Relaxed structures from a DFT study of Bi on As's site at the perfect screw dislocation in GaAs (F-43m)

They can include metastable forms and reference structures, such as a clean host or a free molecule. Learned potentials proposed many of the starting structures, and made any amorphous part.

The defect in the dipole's cell (As287BiGa288, charge +2), relaxed in r2SCAN:
576
Lattice="21.2493 -19.6576 2.0034 20.655 19.6576 -2.0062 0 0 16.0337" pbc="T T T"
Ga 30.106 10.237 -0.97
As 13.843 9.335 -0.75
As 27.773 9.474 -0.757
Ga 13.837 6.883 -0.678
As 25.466 6.183 -0.565
Ga 16.155 10.172 -0.601
Ga 23.123 10.26 -0.573
As 16.155 12.628 -0.567
Ga 25.428 13.562 -0.598
As 18.509 6.121 -0.509
Ga 20.818 6.962 -0.491
As 20.81 9.419 -0.536
As 23.114 12.719 -0.512
Ga 18.462 13.472 -0.479
Ga 18.536 3.668 -0.361
As 18.442 15.927 -0.329
Ga 20.74 16.783 -0.301
Ga 40.736 0.401 0.021
As 20.667 19.233 -0.031
Ga 5.79 0.484 0.109
As 25.701 -3.653 0.388
Ga 14.117 -2.955 0.386
Ga 29.822 0.698 0.438
As 5.688 2.924 0.388
Ga 36.008 3.64 0.443
Ga 28.02 -2.812 0.473
As 33.709 2.783 0.633
Ga 8.002 3.695 0.623
As 11.849 -3.88 0.695
As 8.008 6.161 0.737
As 30.404 -6.957 0.839
Ga 11.809 -6.296 0.776
Ga 31.289 6.966 0.913
As 10.336 9.394 0.984
As 31.291 9.423 0.987
As 9.457 -6.965 1.12
Ga 10.328 6.934 1.066
Ga 32.724 -6.189 1.211
As 28.933 6.296 1.235
Ga 12.67 10.154 1.214
As 32.712 -3.714 1.303
As 12.723 2.782 1.33
Ga 28.939 3.884 1.339
Ga 26.613 10.287 1.29
As 15.017 6.084 1.37
Ga 24.301 6.999 1.447
As 17.325 9.374 1.419
As 24.295 9.456 1.416
As 26.613 12.748 1.36
Ga 14.986 13.441 1.427
Ga 7.041 -2.766 1.523
Ga 15.026 3.627 1.52
As 21.99 6.155 1.521
Ga 17.329 6.917 1.473
Ga 19.636 10.213 1.469
As 19.626 12.669 1.519
Ga 21.935 13.513 1.515
As 4.739 -3.635 1.581
Ga 35.038 -2.936 1.576
As 26.661 2.912 1.589
As 10.709 -0.568 1.66
As 19.708 2.85 1.679
Ga 22.009 3.699 1.666
As 21.902 15.967 1.675
As 34.938 -0.488 1.936
Ga 12.941 0.367 1.919
Ga 26.563 0.439 1.919
As 17.497 -0.453 2.023
As 24.307 -0.397 1.994
Ga 2.286 0.44 2
Ga 19.788 0.402 1.97
Ga 37.25 0.373 2.019
As 6.959 -0.33 2.093
As 20.012 -16.806 2.298
Ga 22.312 -15.952 2.31
As 22.194 -3.69 2.29
Ga 17.567 -2.906 2.279
Ga 24.494 -2.839 2.328
As 19.922 -6.984 2.449
As 15.267 -3.75 2.407
As 37.182 2.816 2.397
Ga 4.535 3.732 2.409
As 22.286 -13.497 2.452
Ga 17.637 -12.731 2.499
Ga 24.597 -12.661 2.523
Ga 19.936 -9.441 2.501
Ga 15.278 -6.205 2.546
Ga 22.23 -6.145 2.452
As 15.325 -13.561 2.601
As 17.625 -10.275 2.552
As 24.594 -10.201 2.553
As 26.911 -6.902 2.607
As 29.264 -3.622 2.609
Ga 10.609 -2.913 2.615
Ga 26.907 -9.36 2.684
As 9.174 3.014 2.724
Ga 12.967 -9.472 2.765
As 12.968 -7.023 2.777
Ga 29.242 -6.097 2.783
Ga 32.492 3.662 2.765
As 32.479 6.121 2.847
Ga 29.983 0.656 2.992
Ga 30.111 10.256 3.044
Ga 9.075 0.609 3.067
As 11.522 6.103 3.136
As 33.93 -7.057 3.206
Ga 8.287 -6.097 3.187
Ga 11.521 3.637 3.233
Ga 31.563 -2.918 3.346
As 30.133 3.059 3.289
Ga 13.841 6.905 3.336
Ga 27.77 7.039 3.29
As 13.837 9.363 3.265
As 27.777 9.489 3.274
As 8.312 -3.626 3.361
As 25.463 6.194 3.449
Ga 16.153 10.182 3.408
Ga 23.12 10.252 3.436
As 16.149 12.639 3.443
Ga 25.425 13.552 3.403
As 18.502 6.109 3.499
Ga 20.813 6.954 3.516
As 20.807 9.411 3.472
As 23.112 12.709 3.494
Ga 18.459 13.478 3.531
As 36.226 -3.761 3.565
Ga 3.545 -2.832 3.642
As 16.215 2.807 3.583
Ga 18.524 3.653 3.65
Ga 25.482 3.738 3.574
Ga 38.526 -2.91 3.692
As 23.179 2.892 3.69
As 18.432 15.934 3.682
Ga 20.732 16.788 3.712
As 27.878 -0.33 3.895
As 38.477 -0.458 3.958
As 3.39 -0.392 3.988
As 20.942 -0.423 4.001
Ga 16.258 0.368 3.969
Ga 23.211 0.442 3.98
Ga 40.762 0.402 4.004
As 20.651 19.238 3.995
As 13.931 -0.482 4.07
Ga 5.656 0.441 4.071
Ga 33.905 0.377 4.059
As 23.483 -16.769 4.292
Ga 18.835 -15.997 4.335
As 18.734 -3.725 4.297
Ga 21.032 -2.874 4.267
As 31.665 -0.563 4.301
Ga 18.759 -6.181 4.448
As 25.691 -3.634 4.392
Ga 14.074 -2.927 4.393
As 5.71 2.91 4.397
As 18.807 -13.539 4.483
As 25.763 -13.471 4.533
Ga 21.117 -12.696 4.465
As 21.108 -10.237 4.507
Ga 23.421 -9.398 4.542
As 16.452 -7.018 4.536
As 23.412 -6.938 4.479
Ga 27.994 -2.769 4.455
Ga 35.993 3.635 4.462
Ga 16.459 -9.473 4.573
Ga 25.726 -6.097 4.569
Ga 14.152 -12.752 4.651
Ga 28.075 -12.652 4.703
As 14.147 -10.302 4.721
As 28.077 -10.199 4.708
As 11.741 -3.66 4.681
As 33.688 2.788 4.658
Ga 7.996 3.834 4.682
As 30.413 -6.968 4.848
Ga 11.758 -6.144 4.777
As 7.987 6.256 4.759
Ga 30.403 -9.424 4.936
Ga 31.281 6.951 4.916
As 10.34 9.41 4.991
As 31.286 9.41 4.991
As 9.448 -6.938 5.138
Ga 10.333 6.952 5.071
Ga 32.765 -6.3 5.192
As 28.953 6.192 5.248
Ga 12.667 10.174 5.246
As 32.808 -3.881 5.265
Ga 26.598 10.301 5.303
As 12.717 2.731 5.369
Ga 28.948 3.733 5.373
As 15.013 6.064 5.376
As 17.324 9.37 5.424
As 24.289 9.453 5.428
As 26.596 12.752 5.375
Ga 14.985 13.44 5.444
Ga 7.06 -2.808 5.497
Ga 15.024 3.601 5.538
As 21.982 6.158 5.531
Ga 17.325 6.91 5.481
Ga 24.292 6.995 5.461
Ga 19.637 10.212 5.476
As 19.632 12.67 5.524
Ga 21.942 13.517 5.521
As 4.746 -3.652 5.58
Ga 35.079 -2.958 5.584
As 26.638 2.93 5.593
Ga 9.039 0.557 5.672
As 19.706 2.85 5.686
Ga 22.007 3.704 5.673
As 21.914 15.974 5.677
As 35.14 -0.508 5.933
Ga 26.712 0.486 5.873
As 17.49 -0.461 5.974
As 6.832 -0.387 6.022
As 24.416 -0.377 5.988
Ga 2.286 0.44 6.047
Ga 19.767 0.4 5.954
Ga 37.384 0.375 6.016
Ga 12.844 0.327 6.135
As 20.014 -16.808 6.304
Ga 22.313 -15.959 6.315
As 22.206 -3.68 6.305
Ga 17.556 -2.91 6.274
Ga 24.508 -2.823 6.345
As 15.258 -3.759 6.388
As 37.199 2.809 6.397
Ga 4.532 3.731 6.391
As 22.29 -13.502 6.459
Ga 17.633 -12.733 6.511
Ga 24.6 -12.662 6.532
Ga 19.938 -9.438 6.512
As 19.928 -6.979 6.462
Ga 15.274 -6.214 6.541
Ga 22.238 -6.139 6.463
As 15.32 -13.565 6.62
As 17.626 -10.275 6.565
As 24.591 -10.206 6.56
As 26.901 -6.926 6.609
As 29.225 -3.653 6.584
Ga 12.961 -9.477 6.74
Ga 26.908 -9.385 6.686
As 12.957 -7.023 6.726
As 9.168 2.87 6.655
Ga 29.222 -6.113 6.781
Ga 10.607 -3.014 6.827
Ga 32.436 3.648 6.794
As 31.644 -0.585 6.896
As 32.46 6.111 6.858
Ga 31.565 -3.014 7.149
As 10.691 -0.589 7.085
As 11.506 6.098 7.137
Ga 30.105 10.24 7.05
Ga 8.266 -6.103 7.21
Ga 11.476 3.637 7.207
As 33.919 -7.033 7.255
As 30.119 2.893 7.338
Ga 13.838 6.88 7.338
Ga 27.767 7.035 7.26
As 13.846 9.332 7.262
As 27.771 9.48 7.266
As 8.268 -3.646 7.402
Ga 16.155 10.173 7.416
Ga 23.122 10.261 7.446
Ga 25.427 13.564 7.422
As 18.508 6.122 7.51
As 25.463 6.186 7.455
Ga 20.817 6.963 7.528
As 20.809 9.42 7.483
As 16.155 12.629 7.45
As 23.113 12.72 7.506
Ga 18.463 13.471 7.537
As 36.223 -3.764 7.596
Ga 3.561 -2.825 7.644
As 16.238 2.813 7.601
Ga 25.481 3.73 7.608
Ga 38.521 -2.913 7.712
As 23.175 2.89 7.696
Ga 18.535 3.669 7.658
As 18.443 15.926 7.687
Ga 20.741 16.782 7.715
Ga 33.806 0.329 7.855
As 38.467 -0.464 8.01
As 3.493 -0.38 8.002
As 20.927 -0.418 7.994
As 27.768 -0.391 7.952
Ga 16.419 0.377 7.975
Ga 23.22 0.438 7.95
Ga 40.743 0.401 8.035
As 20.673 19.232 7.981
As 14.181 -0.505 8.058
Ga 5.794 0.484 8.126
As 23.477 -16.766 8.305
Ga 18.841 -15.991 8.343
As 18.72 -3.719 8.302
Ga 21.02 -2.87 8.272
Ga 29.97 0.575 8.274
As 25.696 -3.655 8.403
Ga 14.117 -2.955 8.404
As 5.689 2.924 8.404
As 18.811 -13.537 8.49
As 25.766 -13.47 8.545
Ga 21.119 -12.697 8.47
As 21.109 -10.241 8.514
As 16.439 -7.013 8.545
As 23.411 -6.946 8.489
Ga 18.749 -6.178 8.455
Ga 28.009 -2.812 8.483
Ga 35.979 3.605 8.455
Ga 16.446 -9.472 8.582
Ga 23.421 -9.403 8.551
Ga 25.724 -6.112 8.576
As 33.671 2.732 8.631
Ga 8.003 3.696 8.639
Ga 14.132 -12.746 8.661
Ga 28.072 -12.632 8.747
As 14.125 -10.283 8.728
As 28.077 -10.182 8.733
As 11.849 -3.88 8.713
Ga 11.809 -6.295 8.794
As 8.008 6.162 8.752
Ga 30.41 -9.415 8.947
As 30.407 -6.951 8.851
Ga 31.288 6.96 8.929
As 10.336 9.396 8.997
As 31.29 9.417 9.003
As 9.457 -6.963 9.138
Ga 10.328 6.936 9.081
Ga 32.72 -6.163 9.201
As 28.939 6.263 9.238
Ga 12.669 10.157 9.219
As 32.715 -3.684 9.276
As 12.723 2.783 9.348
Ga 28.956 3.842 9.325
Ga 26.612 10.289 9.311
As 15.015 6.086 9.388
As 17.323 9.375 9.437
As 24.294 9.458 9.435
As 26.612 12.75 9.379
Ga 14.982 13.445 9.44
Ga 7.04 -2.765 9.541
Ga 15.025 3.629 9.538
As 21.989 6.156 9.539
Ga 17.328 6.918 9.49
Ga 24.299 7 9.466
Ga 19.634 10.214 9.488
As 19.624 12.671 9.538
Ga 21.933 13.513 9.534
As 4.739 -3.634 9.6
Ga 35.043 -2.928 9.589
As 26.668 2.906 9.597
As 10.708 -0.567 9.678
As 19.708 2.85 9.697
Ga 22.009 3.7 9.685
As 21.9 15.968 9.694
As 34.923 -0.482 9.902
Ga 12.939 0.368 9.937
Ga 26.613 0.435 9.921
As 17.497 -0.454 10.043
As 24.342 -0.395 10.001
Ga 2.291 0.439 10.015
Ga 19.787 0.401 9.991
Ga 37.241 0.373 10.008
As 6.958 -0.329 10.112
As 20.011 -16.807 10.316
Ga 22.312 -15.953 10.328
As 22.196 -3.69 10.306
Ga 17.566 -2.906 10.297
Ga 24.497 -2.838 10.346
As 15.266 -3.751 10.424
As 37.171 2.811 10.411
Ga 4.535 3.731 10.425
As 22.286 -13.498 10.469
Ga 17.624 -12.746 10.516
Ga 24.596 -12.662 10.54
Ga 19.932 -9.447 10.517
As 19.921 -6.988 10.465
Ga 22.23 -6.146 10.468
As 15.309 -13.586 10.616
As 17.619 -10.286 10.568
As 24.593 -10.203 10.569
As 26.91 -6.907 10.623
Ga 15.277 -6.206 10.563
As 29.266 -3.635 10.612
Ga 10.608 -2.912 10.632
Ga 26.906 -9.363 10.7
As 9.174 3.014 10.741
Ga 12.966 -9.476 10.782
As 12.967 -7.026 10.794
Ga 29.24 -6.104 10.798
Ga 30.035 0.617 10.841
Ga 32.478 3.64 10.772
As 32.477 6.105 10.86
Ga 9.074 0.61 11.085
Ga 30.111 10.252 11.059
As 33.927 -7.053 11.197
Ga 8.287 -6.096 11.206
Ga 11.52 3.639 11.25
As 11.521 6.106 11.153
Ga 31.576 -2.932 11.318
As 30.131 3.009 11.279
Ga 27.779 7.02 11.294
As 13.832 9.37 11.278
As 27.78 9.475 11.286
As 8.311 -3.625 11.379
Ga 13.839 6.911 11.351
Ga 16.15 10.185 11.424
Ga 25.423 13.553 11.422
As 18.501 6.11 11.516
As 25.467 6.191 11.462
Ga 20.812 6.955 11.534
As 20.806 9.412 11.49
Ga 23.118 10.253 11.454
As 16.144 12.642 11.459
As 23.111 12.71 11.512
Ga 18.454 13.48 11.548
As 36.221 -3.756 11.582
As 16.215 2.808 11.601
Ga 25.488 3.734 11.581
Ga 38.524 -2.909 11.706
Ga 3.543 -2.831 11.661
As 23.185 2.889 11.704
Ga 18.524 3.654 11.667
As 18.427 15.937 11.699
Ga 20.727 16.789 11.729
As 27.936 -0.332 11.892
As 38.477 -0.456 11.952
As 3.388 -0.392 12.007
As 20.956 -0.423 12.014
Ga 16.256 0.369 11.987
Ga 23.232 0.438 11.985
Ga 33.926 0.367 12.042
Ga 40.762 0.401 12.011
As 20.642 19.239 12.01
As 31.694 -0.584 12.144
As 13.93 -0.482 12.087
Ga 5.654 0.441 12.09
As 23.483 -16.77 12.308
Ga 18.826 -16 12.35
As 18.736 -3.726 12.313
Ga 21.035 -2.875 12.284
As 25.696 -3.639 12.407
Ga 14.073 -2.927 12.41
As 5.709 2.909 12.415
As 18.802 -13.543 12.5
As 25.762 -13.473 12.55
Ga 21.113 -12.699 12.481
As 21.105 -10.24 12.523
As 23.41 -6.941 12.495
Ga 18.759 -6.183 12.464
Ga 28.002 -2.775 12.454
Ga 35.984 3.629 12.483
Ga 16.456 -9.477 12.589
Ga 23.418 -9.402 12.557
As 16.452 -7.021 12.552
Ga 25.724 -6.103 12.583
Ga 14.146 -12.762 12.666
Ga 28.075 -12.656 12.719
As 14.145 -10.309 12.736
As 28.075 -10.204 12.725
As 11.741 -3.661 12.698
As 33.679 2.776 12.672
Ga 7.996 3.834 12.7
Ga 11.757 -6.146 12.794
As 7.986 6.255 12.777
As 30.411 -6.974 12.865
Ga 31.285 6.943 12.929
Ga 30.402 -9.429 12.952
As 10.338 9.41 13.009
As 31.287 9.404 13.005
Ga 10.332 6.952 13.089
As 9.448 -6.942 13.154
Ga 32.772 -6.32 13.192
As 32.817 -3.91 13.249
As 28.96 6.174 13.255
Ga 12.666 10.175 13.264
Ga 26.601 10.295 13.314
As 12.716 2.732 13.385
Ga 28.953 3.71 13.377
As 15.01 6.068 13.392
As 17.322 9.371 13.44
As 24.29 9.45 13.442
As 26.597 12.747 13.389
Ga 7.059 -2.808 13.515
As 21.985 6.156 13.546
Ga 17.324 6.912 13.497
Ga 24.296 6.992 13.474
Ga 19.635 10.213 13.493
As 19.629 12.672 13.54
Ga 14.98 13.44 13.463
Ga 21.94 13.518 13.538
As 4.744 -3.651 13.599
Ga 35.075 -2.951 13.606
As 26.64 2.926 13.604
Ga 15.022 3.604 13.554
Ga 9.038 0.557 13.69
As 19.709 2.849 13.701
Ga 22.011 3.702 13.687
As 21.912 15.975 13.694
As 35.16 -0.495 13.943
Ga 26.739 0.486 13.865
As 17.494 -0.462 13.987
As 6.831 -0.387 14.041
As 24.435 -0.379 13.998
Ga 19.773 0.399 13.964
Ga 37.401 0.374 14.017
Ga 2.279 0.439 14.065
Ga 12.843 0.327 14.152
As 20.011 -16.81 14.317
Ga 22.31 -15.962 14.329
As 22.212 -3.68 14.321
Ga 17.557 -2.911 14.29
As 15.259 -3.76 14.404
Ga 24.515 -2.825 14.36
As 37.203 2.81 14.414
Ga 4.53 3.729 14.408
As 22.286 -13.506 14.474
Ga 17.63 -12.735 14.528
Ga 24.595 -12.67 14.548
Ga 19.937 -9.439 14.529
As 19.928 -6.98 14.478
Ga 22.239 -6.139 14.48
As 15.317 -13.57 14.637
As 17.624 -10.277 14.582
As 24.582 -10.216 14.577
As 26.881 -6.95 14.626
Ga 15.274 -6.215 14.557
As 29.198 -3.704 14.603
Ga 26.898 -9.403 14.703
As 12.957 -7.025 14.741
As 9.168 2.87 14.673
Ga 12.961 -9.48 14.756
Ga 29.197 -6.152 14.799
Ga 10.607 -3.014 14.844
Ga 32.443 3.644 14.824
Bi 31.586 -0.572 14.945
As 32.46 6.11 14.877
As 10.691 -0.589 15.101
Ga 8.266 -6.104 15.225
Ga 31.559 -3.207 15.175
Ga 11.476 3.637 15.224
As 11.506 6.098 15.155
As 33.914 -7.032 15.275
Ga 27.771 7.028 15.269
As 8.268 -3.647 15.418
As 30.102 2.942 15.392
As 36.219 -3.763 15.615
As 16.239 2.813 15.615
Ga 25.484 3.727 15.623
Ga 38.517 -2.909 15.731
Ga 3.559 -2.824 15.661
As 23.177 2.889 15.711
Ga 33.929 0.395 15.929
As 38.457 -0.461 16.032
As 3.488 -0.38 16.02
As 20.929 -0.419 16.006
As 27.719 -0.388 15.994
Ga 16.421 0.377 15.988
Ga 23.224 0.437 15.957
As 14.182 -0.505 16.073
As 23.475 -16.767 16.321
As 18.721 -3.719 16.318
Ga 21.023 -2.87 16.286
Ga 18.842 -15.988 16.357
As 18.813 -13.535 16.507
Ga 21.12 -12.696 16.486
As 21.109 -10.24 16.531
As 23.409 -6.946 16.507
Ga 18.75 -6.177 16.472
As 25.764 -13.472 16.562
Ga 16.447 -9.471 16.599
Ga 23.42 -9.403 16.568
As 16.439 -7.012 16.561
Ga 25.722 -6.111 16.594
Ga 14.134 -12.744 16.678
As 14.125 -10.28 16.744
Ga 28.07 -12.635 16.765
As 28.075 -10.186 16.752
Ga 30.408 -9.42 16.969
